| Crystal | Space group | Case | Method | Result |
|---|---|---|---|---|
| L21 AlVNi2(110) | - | terminated by AlVNi2 over AlVNi2 | r²SCAN | Ni surface-atom displacement along the outward normal, referenced to the slab center -0.16 Å; V surface-atom displacement along the outward normal, referenced to the slab center -0.02 Å; Al surface-atom displacement along the outward normal, referenced to the slab center 0.08 Å |
| LaNiGa2 | Cmmm | (010) surface, ending in Ga over La | r²SCAN | Ga surface-atom displacement along the outward normal, referenced to the slab center -0.19 Å |
| NpCuKS3(010) | Cmcm | terminated by K over 2 S | r²SCAN | K surface-atom displacement along the outward normal, referenced to the slab center -0.41 Å |
| GdNi3 | R-3m | (10-11) surface, ending in half a plane of Gd over Ni | r²SCAN | Gd surface-atom displacement along the outward normal, referenced to the slab center -0.34 Å |
| GaCo3Ge2(10-11) | P6/mmm | terminated by a half layer of Co over Ge | r²SCAN | Co surface-atom displacement along the outward normal, referenced to the slab center -0.12 Å |
| K2CrO4 | Pnma | (100) surface, ending in K over 3 O, Cr and KO | r²SCAN | K surface-atom displacement along the outward normal, referenced to the slab center 0.07 Å |
| Heusler AlNi2Sc(110) | - | terminated by AlNi2Sc over AlNi2Sc | r²SCAN | Sc surface-atom displacement along the outward normal, referenced to the slab center 0.14 Å; Ni surface-atom displacement along the outward normal, referenced to the slab center -0.18 Å; Al surface-atom displacement along the outward normal, referenced to the slab center -0.06 Å |
| Sn8Fe7(001) | P2/m | terminated by a half layer of Fe over Sn | r²SCAN | Fe surface-atom displacement along the outward normal, referenced to the slab center -0.28 Å |
| Ag4Bi2O5 | Pnna | (101) surface, ending in BiO over O | r²SCAN | O surface-atom displacement along the outward normal, referenced to the slab center -0.14 Å; Bi surface-atom displacement along the outward normal, referenced to the slab center -0.16 Å |
| strontium peroxide(111) | C2/c | terminated by O over Sr, O and O | r²SCAN | O surface-atom displacement along the outward normal, referenced to the slab center -0.16 Å |
| cobalt diphosphide(001) | P21/c | terminated by P over P and Co | r²SCAN | P surface-atom displacement along the outward normal, referenced to the slab center -0.33 Å |
| BeHg3S4(102) | I-42m | terminated by S over Hg3BeS2 | r²SCAN | S surface-atom displacement along the outward normal, referenced to the slab center 0.09 Å |
| In6Se7(10-1) | P21/m | terminated by Se over Se and In | r²SCAN+rVV10 | Se surface-atom displacement along the outward normal, referenced to the slab center -0.06 Å |
| Al10Ge2O19(110) | Cmc21 | terminated by AlO2 over AlO, AlO2 and AlO2 | r²SCAN | Al surface-atom displacement along the outward normal, referenced to the slab center -0.07 Å |
| In2GaAs3 | I-4m2 | (001) surface, ending in half a plane of Ga over As | r²SCAN+rVV10 | Ga surface-atom displacement along the outward normal, referenced to the slab center -1.18 Å |
| TiFe | Pm-3m | (110) surface, ending in TiFe over TiFe | r²SCAN | Ti surface-atom displacement along the outward normal, referenced to the slab center 0.03 Å; Fe surface-atom displacement along the outward normal, referenced to the slab center -0.19 Å |
| Li2TiF6 | P42/mnm | (101) surface, ending in LiF over F | r²SCAN | Li surface-atom displacement along the outward normal, referenced to the slab center -0.33 Å; F surface-atom displacement along the outward normal, referenced to the slab center -0.01 Å |
| tripotassium hydrogen diselenate(20-1) | C2/c | terminated by a half layer of H over O | r²SCAN | H surface-atom displacement along the outward normal, referenced to the slab center -0.48 Å |
| BiV3O9 | C2221 | (010) surface, ending in 2 O over 2 V | r²SCAN | O surface-atom displacement along the outward normal, referenced to the slab center 0.01 Å |
| Sc2GeO5 | C2/c | (001) surface, ending in half a plane of Sc over O, O, 2 O, Sc, GeO, GeO, Sc, 2 O, O, O and 2 Sc | r²SCAN | Sc surface-atom displacement along the outward normal, referenced to the slab center -0.43 Å |
| ilmenite-type zinc metagermanate(0001) | R-3 | terminated by Zn over 3 O | r²SCAN | Zn surface-atom displacement along the outward normal, referenced to the slab center -0.48 Å |
| Mg7Ba6F26(001) | Immm | terminated by Mg over 4 F and 3 Ba | r²SCAN | Mg surface-atom displacement along the outward normal, referenced to the slab center -0.24 Å |
| RbTiBr3 | P-1 | (001) surface, ending in RbBr over 2 Br | r²SCAN+U+rVV10 | Br surface-atom displacement along the outward normal, referenced to the slab center 0.03 Å; Rb surface-atom displacement along the outward normal, referenced to the slab center -0.37 Å |
| YOF | Pnma | (101) surface, ending in F (out of YF) over Y (out of YF) and O | r²SCAN | F surface-atom displacement along the outward normal, referenced to the slab center -0.56 Å |